Calculated properties

- PrCoGe (praseodymium cobalt germanide) [P4/nmm], face: (0 0 1): r2SCAN mean surface energy of the equilibrium shape 0.89 J/m², flatness of the equilibrium shape 2.18, elongation of the equilibrium shape 1, formation energy of a 5 nm particle -0.416 eV per atom
- ordered OsGe₀.₂₅Si₁.₇₅ [Cc]: the study of doping limits (r2SCAN, against HSE06's band edges) p-type doping limit above the valence-band top -0.42 eV, n-type doping limit below the conduction-band bottom -0.06 eV
- HgSc₂HfS₆ (mercury scandium hafnium sulfide) [C2/m]: r2SCAN net magnetic moment 0.00 μB per atom
- Cs₂Cu₃Au₃S₄ (cesium copper gold sulfide) [P1̄]: r2SCAN+rVV10 calculated least direct gap 1.97 eV
- RbGa3 [I-4m2]: the study of doping limits (r2SCAN+rVV10, against HSE06's band edges) p-type doping limit above the valence-band top -0.84 eV, n-type doping limit below the conduction-band bottom -0.29 eV
- Sr2Th2GeSe3 [I4/mmm]: r2SCAN shear modulus 41 GPa, Young's modulus 103 GPa
- GdCrO₄ zircon: r2SCAN shear modulus 46 GPa, Young's modulus 124 GPa
- InGaBr₃ (indium gallium bromide) [Pc]: r2SCANh calculated least direct gap 3.61 eV, density 3.94 g/cm³, energy above competing phases 64 meV/atom
- BeB₃₁ON₃₁ [R3m]: r2SCAN net magnetic moment 0.00 μB per atom
- Nb5Ge3B [Pnma], (101) surface: r2SCAN work function 4.40 eV
- Cs6HfTeF8 [Fm-3m]: r2SCAN+rVV10 shear modulus 13 GPa, Young's modulus 32 GPa
- Ga2Sb4O8S [P-421c]: r2SCAN+rVV10 calculated band gap 0.95 eV